{"formula": "NpAsS(010) surface", "sg": "P2₁/m", "case": "NpAsS termination above NpAsS", "xc": "r2SCAN", "surface formation energy [J m⁻²]": 1.05}